According to r2SCAN+rVV10, a Ta atom (bonded to 5 Cl, and to Si of the surface) of intact adsorbed TaCl5 on bare (100)-oriented silicon surface with asymmetric dimers in a primitive (2×2) pattern (θ = 0.85 nm⁻²) (remark: partly dissociated, with a bond stretched by over 18%; at best metastable, as a reacted form is lower) has a shortest Ta-Cl bond distance of 2.25 angstrom, a largest bonded Ta–Cl distance of 2.69 angstrom, a tantalum–silicon bond distance to the surface of 2.64 angstrom and a Δz above the uppermost heavy atom of the adsorbate-free surface of 2.2 angstrom.
At the r2SCAN+rVV10 level, a Ta atom (in Cl4Ta; bonded to 4 Cl, and to 3 O of the surface) of the adsorbed product of the step O-H* + TaCl5 → O-TaCl4* + HCl on hydroxylated α-Al$_{2}$O$_{3}$(0001) (15.3 bridging OH/nm²) (θ = 0.73 nm⁻²) (remark: the product may have lower forms) shows a shortest Ta-Cl bond distance of 2.40 angstrom, a largest bonded Ta–Cl distance of 2.42 angstrom, a length of the shortest bond from tantalum to surface oxygen of 1.89 angstrom, a maximum Ta–O bond distance to the substrate of 2.30 angstrom and a Δz above the uppermost heavy atom of the adsorbate-free surface of 1.6 angstrom.
According to r2SCAN+rVV10, a Ta atom (in Cl4Ta; bonded to 4 Cl, and to 2 Ru and 2 Al of the surface) of reacted TaCl5 (split into Cl4Ta (on Al and Ru) and Cl (on Al and Ru)) on bare RuAl (110) substrate (θ = 1.00 nm⁻²) (remark: other products may be lower) has a shortest Ta-Cl bond distance of 2.31 angstrom, a largest bonded Ta–Cl distance of 2.65 angstrom, a length of the shortest bond from tantalum to surface ruthenium of 2.49 angstrom, a maximum Ta–Ru bond distance to the substrate of 2.62 angstrom, a length of the shortest bond from tantalum to surface aluminum of 3.09 angstrom and a maximum Ta–Al bond distance to the substrate of 3.11 angstrom.
At the r2SCAN+rVV10 level, a Ta atom (in Cl2Ta; bonded to 2 Cl, and to 3 O of the surface) of the adsorbed product of the step O-H* + (O)2TaCl3* → (O)3TaCl2* + HCl (earlier: TaCl5 binds at O-H and loses Cl as HCl, then the grafted group loses Cl as HCl to another O-H) on amorphous SiO$_{2}$ with 4.1 OH groups/nm² (θ = 0.69 nm⁻²) (remark: one small patch, and a learned potential made the glass; the surface is metastable, as it has a lower form; the product may have lower forms) shows a shortest Ta-Cl bond distance of 2.26 angstrom, a largest bonded Ta–Cl distance of 2.38 angstrom, a length of the shortest bond from tantalum to surface oxygen of 1.87 angstrom, a maximum Ta–O bond distance to the substrate of 1.93 angstrom and a Δz above the uppermost heavy atom of the adsorbate-free surface of 0.4 angstrom.
At the r2SCAN+rVV10 level, a Ta atom (in Cl4Ta; bonded to 4 Cl, and to 2 Ru of the surface) of the adsorbed product of the step TaCl5 → TaCl4* + Cl* on adsorbate-free Ru(0001) (θ = 0.99 nm⁻²) (remark: the product may have lower forms) shows a shortest Ta-Cl bond distance of 2.30 angstrom, a largest bonded Ta–Cl distance of 2.45 angstrom, a length of the shortest bond from tantalum to surface ruthenium of 2.38 angstrom, a maximum Ta–Ru bond distance to the substrate of 2.95 angstrom and a Δz above the uppermost heavy atom of the adsorbate-free surface of 2.2 angstrom.
At the r2SCAN+rVV10 level, a Ta atom (bonded to 5 Cl, and to O of the surface) of intact adsorbed TaCl5 on bare amorphous InGaZnO4 (coverage 0.86 per nm²) (remark: one small patch, and a learned potential made the glass; partly dissociated, with a bond stretched by over 18%; a bond of the surface opens) shows a shortest Ta-Cl bond distance of 2.25 angstrom, a largest bonded Ta–Cl distance of 2.76 angstrom, a tantalum–oxygen bond distance to the surface of 1.83 angstrom and a Δz above the uppermost heavy atom of the adsorbate-free surface of 1.5 angstrom.
At the r2SCAN+rVV10 level, a Ta atom (bonded to 5 Cl, and to N of the surface) of intact adsorbed TaCl5 on bare TiN (100) substrate (θ = 0.86 nm⁻²) shows a shortest Ta-Cl bond distance of 2.38 angstrom, a largest bonded Ta–Cl distance of 2.43 angstrom, a tantalum–nitrogen bond distance to the surface of 2.14 angstrom and a Δz above the uppermost heavy atom of the adsorbate-free surface of 2.2 angstrom.
At the r2SCAN+rVV10 level, a Ta atom (bonded to 5 Cl) of gaseous tantalum pentachloride (TaCl5) (isolated molecule) shows a shortest Ta-Cl bond distance of 2.27 angstrom and a largest bonded Ta–Cl distance of 2.32 angstrom.